DFT results

* FeIr₄Cd₃ (space group No. 123): DFT (PBEsol) computed electronic band gap 0.0 eV
* NaRa2ReO6 (space group Fm-3m): MS-PBEl formation energy from the elements -2.2 eV/atom
* Y2NiCu (space group P21/m): r2SCAN meta-GGA density 6.003 g cm⁻³, ⟨dNN⟩ 2.722 Å, cell parameter a 5.432 Å, length of lattice vector b 4.354 Å, cell parameter along the c axis 7.482 Å, lattice parameter β (conventional cell) 110.3 deg
* Ge₂Bi₂S₅ (space group No. 164), P-3m1 order with 29% unlike pairs: HSE06 hybrid DFT computed electronic band gap 1.0 eV
* IrCoNi₂Al₄ (space group No. 69): DFT-LDA (remark: doubtful: it includes the strain energy of another functional's geometry) formation energy from the elements -0.8 eV/atom
* Au5Li (space group P-62m): HSEsol computed electronic band gap 0.0 eV
* Ta₂Re (space group No. 139): HSE06 hybrid DFT bulk modulus 269 GPa
* HfTaNb2O8 (space group C2/m): PBEsol+DMFT largest lasting magnetic moment of any d shell in the paramagnetic regime 0.394 μ_B, maximum equal-time d-shell moment 1.518 μ_B, quasi-particle mass in units of the bare band mass 1.320